Simulation summary

We ran r²SCAN on Zr₂LiAu (space group P4/mmm) and found that its density of states within about 0.2 eV of the Fermi energy is 1.006 states/eV per atom and its mean Fermi velocity ⟨vF⟩ is 3.949 10⁵ m/s. We ran vdW-DF3-opt1 on AuRhIn₂ (space group P4/mmm) and found that its density of states within about 0.2 eV of the Fermi energy is 0.459 states/eV per atom and its mean Fermi velocity ⟨vF⟩ is 6.632 10⁵ m/s. We ran vdW-DF3-opt1 on TiAuZn2 (space group P4/mmm) and found that its density of states within about 0.2 eV of the Fermi energy is 0.945 states/eV per atom and its mean Fermi velocity ⟨vF⟩ is 3.648 10⁵ m/s. We ran rMS-RPBEl on rock-salt GaTe (-3% uniaxial strain along [111]) and found that its density of states within about 0.2 eV of the Fermi energy is 0.395 states/eV per atom, its mean Fermi velocity ⟨vF⟩ is 11.50 10⁵ m/s, its energy relative to the unstrained structure is 1.623 meV per atom and its σ (uniaxial, tension positive) is -0.988 GPa. When LaWO4 (space group Cmmm) is calculated with TM, the density of states within about 0.2 eV of the Fermi energy is 0.402 states/eV per atom. We ran GGA-PBEsol on Si₇C (space group Amm2) (-2% biaxial strain in the (010) plane) and found that its density of states within about 0.2 eV of the Fermi energy is 0.139 states/eV per atom, its energy relative to the unstrained structure is 7.942 meV per atom and its average in-plane stress (tensile positive) is -3.552 GPa. When Pt₂CuLi (space group Fm3̄m) (on the lattice of Pt2CuZn) is calculated with HSEsol, the density of states within about 0.2 eV of the Fermi energy is 0.390 states/eV per atom and the mean Fermi velocity ⟨vF⟩ is 6.243 10⁵ m/s. We ran v2-sregTM on Ca2AuCuP2 (space group P-6m2) (-1% biaxial strain in the (10-10) plane) and found that its density of states within about 0.2 eV of the Fermi energy is 0.200 states/eV per atom.